Calculated properties

| formula | symmetry | system | method | remark | CBM effective mass [m_e] | measured |
|---|---|---|---|---|---|---|
| cubic Mg3CdO4 | Pm-3m | - | GGA-PBEsol | - | 0.25 | - |
| SnGeSi2O8 | Pmmm | - | GGA-PBE | - | 0.28 | - |
| rhombohedral Mg2Zn3O5 | R3m | under uniaxial strain of -3% in the [0001] direction, other dimensions fixed | mBJ | - | 0.38 | - |
| monoclinic Sn2Ge3SiN8 | Cm | +2.4% uniaxial deformation along [001] | GGA-PBEsol | - | 0.17 | - |
| tetragonal tin(IV) oxide | I4/m | +0.8% uniaxial deformation along [001] | vdW-DF-cx | - | 0.28 | unstrained SnO2 (P42/mnm): electron mass = 0.3 m_e (density-of-states) |
| HAlO2 | - | sheet, +2.4% uniaxial strain in its plane, at right angles to a shortest lattice vector, other dimensions held | r2SCAN+D4 | doubtful: the differences between the cells may be largely numerical noise or rounding | 0.67 | - |
| trigonal Ba3SrTa2O9 | P-3m1 | (0001)-plane biaxial strain: -4.5% | DFT-LDA | - | 0.57 | - |
| monoclinic Pb2ZrGeN4 | Cm | (100)-plane biaxial strain: -3% | GGA-PBEsol | - | 0.44 | - |
| rhombohedral H2ZrTeO6 | R-3 | under an applied pressure of 4 GPa | GGA-PBE | - | 1.09 | - |
| triclinic CuMnO2 | P-1 | - | GGA-PBE | - | 0.90 | - |
| monoclinic AuCrO2 | C2/m | - | PBEsol+U | - | 0.79 | - |
| tetragonal SnSi4C5 | I-4m2 | shear strain of +1.8% between the [100] and [001] directions | PBEsol+D3 | - | 0.29 | - |
| hexagonal Ga2SeS | P-6m2 | +1% uniaxial deformation along [1-100] | PBE+D3(BJ) | - | 0.16 | - |
| monoclinic Li2Nb4O11 | C2/m | - | r2SCAN+D3(BJ) | doubtful | 1.38 | - |
| orthorhombic TiSi2O6 | C222 | - | RPBE+U | doubtful | 3.84 | - |
| rhombohedral cadmium metastannate | R32 | - | PBE+D3(BJ) | doubtful: the gap is so narrow that the bands may be inverted | 0.12 | - |
| orthorhombic Pb3ZrTi2O9 | Pmm2 | (001)-plane biaxial strain: -1% | r²SCAN | doubtful | 1.24 | - |
| trigonal MgZn3O4 | P3m1 | - | GGA-PBEsol | doubtful: the differences between the cells may be largely numerical noise or rounding | 0.20 | - |
| MoSeTe | Pm | +1.6% biaxial strain in the (001) plane, other dimensions held | rev-vdW-DF2 | - | 0.77 | - |
| monoclinic HfTi3O8 | Pm | biaxially strained by +2% in the (001) plane, cell otherwise fixed | GGA-PBEsol | - | 1.15 | - |
| Sr2GeMnO6 | P-3m1 | at 1.5 GPa | GGA-PBEsol | not the ground state; doubtful | 1.75 | - |
| triclinic LuAg2GaO4 | P-1 | P-1-type ordering | GGA-PBE | - | 0.39 | - |
| rhombohedral In3Ga2N5 | R-3m | at the lattice parameters of Sc3Ga2N5 | GGA-PBE | - | 0.24 | - |
| Ca3SnI8 | P3m1 | - | r²SCAN | - | 0.44 | - |